[PW6B95-D3(BJ)//ωB97X-D3(BJ)] vapor-phase ligand metathesis of MoCl4 with BH3 giving MoHCl3 and BH2Cl (remark: not checked against measurements): reaction enthalpy ΔHr (298 K) = 8.1 kJ/mol
[optB88-vdW//rev-vdW-DF2] BH2F* → BH2* + F* on Rh(211) (remark: the same calculation in rev-vdW-DF2 missed its lab check; only an estimate, as no saddle converged): barrier height from the adsorbed reactant to the transition state = 2.02 eV, transition-state level on the energy profile, with the gas-phase reactant as zero = 0.09 eV
[r2SCAN] polar orthorhombic (Pca21) HfO2 with Sr on 3.12% of the cation sites and compensating vacancies on 1.56% of the O sites, (001) film at +1% biaxial strain, one quasi-random Hf31SrO63 cell, uniform polarization reversal with the polar and spacer layers swapping roles (remark: the same calculation in r2SCAN+rVV10 missed its lab check; real films switch at far lower fields): intrinsic coercive field from the maximum slope of the switching path, forward = 19.6 MV/cm, backward intrinsic coercive field (maximum-slope estimate from the switching path) = 15.1 MV/cm
[r2SCAN+rVV10] hydroxylated bixbyite In2O3(111), with 3.4 bridging OH per nm², surface In atom (bonded to 5 O, and to S of the adsorbate; 1.4 Å below the adsorbate-free surface's top heavy atom; one of 2 alike) beside the adsorbed product of the step OH* + EtSH → SEt* + H2O, coverage 0.56 per nm² (remark: the product may have lower forms): minimum bond distance r_min(In–O) = 2.14 Å, distance from In to its farthest bonded O neighbor = 2.31 Å, bond length between surface In and adsorbate S = 2.69 Å
[rev-vdW-DF2//r2SCAN+rVV10] β-Si3N4(0001) with Si-H and NH surface densities of 6.0 and 6.0 nm⁻², reaction Si-H* + RuO4 → Si-(RuO4·H)*, 1.50 nm² surface unit cell (remark: not checked against measurements): reaction energy from the separated reactants to the adsorbed products, with the surface annealed = -2.87 eV
[rev-vdW-DF2//r2SCAN+rVV10] germanium (111), monolayer hydrogen-terminated (one H per top Ge atom), after 4.8 H per nm² are replaced by iodine, removal of one surface atom as GeI(g), surface unit cell of 1.25 nm² (remark: not checked against measurements; an upper bound): ΔE_removal at the most favorable site found, with any ligands drawn from the surface = 3.64 eV
[r2SCAN+rVV10] OH-terminated α-cristobalite SiO2(101) with 4.9 single Si-OH groups per nm², band of the bend of OH bonded to Si (mixed with the motion of the slab's own bonds; Si-O stretch of OH bonded to Si; the higher in wavenumber of 2 such; 3 modes per cell) at the reacting site before the step O-H* + Mo(NtBu)2(NMe2)2 → O-Mo(NtBu)2(NMe2)* + HNMe2, 1.6 nm² supercell (remark: such values missed their lab check in r2SCAN+rVV10): harmonic freq. (intensity-weighted avg.) = 977 cm^-1
[scalar-relativistic MP2] Sr–Nb pair (neutral atoms, isolated), lowest-lying state found, central collision (b = 0), energy in the centre-of-mass frame (remark: not checked against measurements): turning-point distance for a collision energy of 3000 eV = 0.4641 Å